DFT results

Calculations on monoclinic ordered Sb₂S₁.₅Se₁.₅ in P2/m, no. 10 with DFT-r2SCAN (remark: doubtful: the gap is so narrow that the bands may be inverted) yield a hole mass (harmonic mean over directions) of 0.247 m_e.
With DFT (LDA), we obtain for cubic CdLiF₃ in Pm-3m, no. 221 a hole mass (harmonic mean over directions) of 2.056 m_e, a shear modulus (Hill average) of 53.29 GPa, a Young's modulus (Hill average) of 139.4 GPa, an elastic constant C11 of 221.6 GPa and an elastic constant C12 of 70.86 GPa.
With PBE+D3(BJ), we obtain for trigonal HfSSe in P3m1, no. 156 a hole mass (harmonic mean over directions) of 0.288 m_e.
With DFT-r2SCAN, we obtain for rhombohedral TiHfMn₂O₆ in R3, no. 146 (remark: doubtful) a hole mass (harmonic mean over directions) of 5.834 m_e.
Calculations on YScB2O6 in R-3 (+2% biaxial strain in the (0001) plane) with DFT (LDA) yield a hole mass (harmonic mean over directions) of 1.590 m_e, an energy relative to the unstrained cell of 7.933 meV/atom and a mean in-plane stress, positive in tension of 6.043 GPa.
Calculations on orthorhombic Ba₃B₂As₄ in P2₁2₁2₁, no. 19 ((010) in-plane biaxial strain of +2%, no out-of-plane cell relaxation) with DFT-PBE yield a hole mass (harmonic mean over directions) of 1.526 m_e.
Calculations on trigonal TiSi₃O₈ in P3m1, no. 156 ((10-10) plane strained biaxially by +3%) with DFT-PBEsol yield a hole mass (harmonic mean over directions) of 1.437 m_e, an energy relative to the unstrained cell of 19.30 meV/atom and a mean in-plane stress, positive in tension of 5.586 GPa.
With DFT-PBEsol, we obtain for monoclinic La₄O₄SSe in P2/m, no. 10 ((001) plane strained biaxially by +3.6%) a hole mass (harmonic mean over directions) of 0.995 m_e, an energy relative to the unstrained cell of 24.83 meV/atom and a mean in-plane stress, positive in tension of 5.489 GPa.